| Compound | System | Method | Remark | Result |
|---|---|---|---|---|
| O interstitial defect near the Al2SiO5–GaN(0001) interface | 1.3 Å from interface 2 into the amorphous Al2SiO5, N-polar (000-1) GaN/Al2SiO5, 2 Al + 1 Si neighbours in charge state +2, 3 Al in charge state -2 | r2SCAN | one site in one model; includes a wider rearrangement of the stack; the defect moves or rebonds away from this site; its depth differs with its charge; the same calculation in HSE06 missed its lab check | transition level above valence band of GaN (0/-2) 1.11 eV |
| H interstitial at SiO2/polar GaN interfaces | SiO2/GaN(000-1) (N face) interface 2, 4.8 Å into the GaN, 1 N bonded at q = +1, 3 Ga bonded at q = -1 | r2SCAN | one site in one model; the same calculation in HSE06 missed its lab check | transition level above valence band of GaN (+1/-1) 2.22 eV |
| V_O–2H complex near the Al2O3/GaN(0001) interface | GaN(0001)/a-Al2O3, Ga face, interface 1, distance 0.8 Å into a-Al2O3 | HISS | one site in one model; the same calculation in HSE06 missed its lab check | transition level above valence band of GaN (+2/0) 2.70 eV |
| interstitial H near the interface of HfO2 on GaN(0001) | 1.3 Å into the amorphous HfO2 from interface 1, the Ga face, (0001), of GaN against HfO2, bonded to 1 O at charge +1, bonded to 2 Hf at charge -1 | r2SCAN | one site in one model; one charge is only metastable; includes a wider rearrangement of the stack; not converged with the cell's size; the same calculation in HSE06 missed its lab check | transition level above valence band of GaN (+1/-1) 2.48 eV |
| H interstitial at Si3N4/polar GaN interfaces | a-Si3N4 on Ga-face GaN(0001), interface 1, 5.0 Å into the a-Si3N4, 1 N neighbours for q = +1, 1 Si for q = -1 | r2SCAN | one site in one model; a metastable level in HSE06; the same calculation in HSE06 missed its lab check | transition level above valence band of GaN (0/-1) 0.96 eV |
| a Ga vacancy near the interface of pseudomorphic Al0.25Ga0.75N on GaN(0001) | 1.6 Å into the GaN from interface 2, the N face, (000-1), of GaN against Al0.25Ga0.75N, at a site bonded to 4 N | r2SCAN | one site in one model; one charge is only metastable; the defect moves or rebonds away from this site; a broken-symmetry spin state; the same calculation in HSE06 missed its lab check | transition level above valence band of GaN (+2/+1) -0.07 eV |
| an Al vacancy near the interface of pseudomorphic Al0.5Ga0.5N on GaN(0001) | 6.0 Å into the Al0.5Ga0.5N from interface 2, the N face, (000-1), of GaN against Al0.5Ga0.5N, at a site bonded to 4 N | r2SCAN | one site in one model; the same calculation in HSE06 missed its lab check | transition level above valence band of GaN (0/-1) 0.74 eV; transition level above valence band of GaN (-1/-2) 1.19 eV; transition level above valence band of GaN (-2/-3) 1.43 eV |